Simulation summary

Q: What does r2SCAN ΔSCF on r2SCAN+rVV10 geometries give for a Hf atom (in C8H18HfO2; bonded to 2 O, and to 3 O of the surface) of the adsorbed product of the step O-H* + O-Hf(OtBu)3* → (O)2Hf(OtBu)2* + tBuOH (earlier: Hf(OtBu)4 binds at O-H and loses OtBu as tBuOH) on hydroxylated (-111) surface of monoclinic HfO2 with 2.3 terminal and 2.3 bridging OH groups per nm² (surface coverage 0.76 nm⁻²) (remark: its lab check passed, but had no case like this; its calibration, in a metal, may not carry over; the product may have lower forms; less sure for a transition metal in a compound)?
A: The core-level Hf 4f7/2 binding energy (from the vacuum level of the adsorbate-free surface, calibrated to one measured line) is 21.00 eV.